Computed values

rVV10 predicts that In3SeF7 in P3m1 has a formation energy from the elements of -2.15 eV atom⁻¹.